DFT results

[r2SCAN] SrTiSb (I4/mmm, tetragonal), same cell size and shape as SrScSb: magnetic moment = 0.67 μB/atom
[N12] Al3GaN2As2 (Cmm2): volume = 15.3 Å³/atom
[r2SCAN] Sn3Ge3Si4 (R3m, rhombohedral): density of states within about 0.2 eV of the Fermi level = 0.030 states/eV per atom
[MACE-MPA-0 (machine-learned potential)] K2GeH6 (Fm-3m, cubic): volume = 14.5 Å³/atom
[HSE06] W2Ru3Al3 (P-6m2, hexagonal): computed band gap = 0.00 eV
[PBEsol] Cr3Co4Zn (R-3m, rhombohedral): elastic constant C13 = 134.0 GPa, elastic constant C33 = 430.9 GPa, elastic constant C44 = 80.28 GPa, largest spin moment on one atom = 1.350 μB, Poisson's ratio (Hill average) = 0.329, longitudinal speed of sound in a polycrystal = 6.484 km/s
[PET-OMAD-S (machine-learned potential)] Cd2HgSTe2 (Cm, monoclinic): bulk modulus = 45 GPa
[TASK] In4AlAs5 (I-4m2, tetragonal): hole mass (harmonic mean over directions) = 0.149 m_e
[r2SCAN] Cs2KAlCl6 (Fm-3m): shear modulus (Hill average) = 11.27 GPa, Young's modulus (Hill average) = 28.89 GPa, elastic constant C11 = 46.57 GPa, elastic constant C12 = 9.77 GPa, elastic constant C44 = 8.03 GPa
[LDA] MgScPdNi (F-43m, cubic): density of states within about 0.2 eV of the Fermi level = 0.626 states/eV per atom, mean Fermi velocity = 5.534 10⁵ m/s, Drude plasma energy (mean over directions) = 6.494 eV, resistivity times mean free path, ρλ (mean over directions) = 7.306 10⁻¹⁶ Ω m²
[r2SCAN-L] K2HfTeO6 (Fm-3m), +2.4% uniaxial strain along [001]: volume = 13.1 Å³/atom
[PBEsol] delta-WN (P-6m2), +2.25% shear strain between [0001] and [1-100]: lowest optical phonon at the zone centre (negative if imaginary) = 445.4 cm⁻¹
[HSE06] AlIn2Se2P2 (C2/m): computed band gap = 0.00 eV
[HSE06] YBiO4 (P2/c, monoclinic) (remark: doubtful: this method may have relaxed the cell to another structure than the given one): volume = 13.0 Å³/atom
[r2SCAN] WCu2Ni (P4/mmm, tetragonal): density of states within about 0.2 eV of the Fermi level = 1.221 states/eV per atom, mean Fermi velocity = 2.701 10⁵ m/s
[r2SCAN] Ba2LaSbO6 (C2/m) (remark: without LO-TO splitting): highest zone-center phonon = 721 cm-1